{"formula": "SrCaBN2F", "sg": "Pnma", "case": "(210) surface", "xc": "r2SCAN", "ionization energy [eV]": 4.02}
{"formula": "Al3N8W4", "sg": "P6_3/mmc", "case": "(10-13) face", "xc": "r2SCAN", "surface energy [J m⁻²]": 2.09}
{"formula": "CrVTeO6", "sg": "P42nm", "xc": "r2SCAN+U", "density [g/cm^3]": 5.70, "E_hull (compound itself excluded from the hull) [meV per atom]": 9}
{"formula": "Al2CaSi2", "sg": "P-3m1", "xc": "r2SCAN", "bulk modulus K [GPa]": 67}
{"formula": "Ge2Ru2Th", "sg": "I4/mmm", "case": "(105) face", "xc": "r2SCAN", "surface energy [J m⁻²]": 1.52}
{"formula": "Al2InO6Sc", "sg": "Pmc2_1", "xc": "r2SCAN", "density [g/cm^3]": 5.39, "E_hull (compound itself excluded from the hull) [meV per atom]": 30, "E_coh per atom [eV per atom]": 6.12}
{"formula": "half-Heusler GaLiSn", "sg": "F-43m", "xc": "r2SCAN", "ΔE_f [eV per atom]": -0.25}
{"formula": "InAlO3", "sg": "C2/m", "xc": "HSE06", "HSE06 Fermi surface complexity factor for electrons": 1, "m_e* (HSE06, lightest direction) [m_0]": 0.31, "largest principal electron effective mass (HSE06) [m_0]": 0.35, "assured electron Fermi-surface complexity factor N_v*K* at the HSE06 level": 1, "assured electron density-of-states effective mass (HSE06) [m_0]": 0.32, "smallest vertical energy difference, up to 5 eV, between the electron band and the next band near the conduction band edge in HSE06 [eV]": 3.33}
{"formula": "Ce7O24Pa2Pt2Y2", "sg": "Immm", "xc": "HSE06", "calculated E_g [eV]": 2.24}
{"formula": "hexagonal GePd2", "case": "(20-21) face", "xc": "r2SCAN", "surface energy [J m⁻²]": 1.34}
{"formula": "Lu6Hf3N10", "sg": "Cmc21", "xc": "r2SCAN", "calculated E_g [eV]": 0.44}
{"formula": "Al8Ba3O16Ra", "sg": "P-31m", "xc": "r2SCAN", "net magnetization [μB per atom]": 0.00}
{"formula": "BiO4Sc", "sg": "P2/c", "xc": "r2SCAN", "remark": "no self-trapped carrier was found", "E_ST (electron) [eV]": 0.00}
{"formula": "Hf4MgMoN6", "sg": "C2/m", "case": "(10-1) face", "xc": "r2SCAN", "WF [eV]": 2.16}
{"formula": "O4Sr2Th", "sg": "Pbam", "xc": "r2SCAN", "density [g/cm^3]": 6.56, "E_hull (compound itself excluded from the hull) [meV per atom]": 28, "E_coh per atom [eV per atom]": 6.46}
{"formula": "CdAs2 (cadmium diarsenide)", "sg": "I4_122", "case": "(211) face", "xc": "r2SCAN", "remark": "perhaps lowered by a distortion", "surface energy [J m⁻²]": 0.52}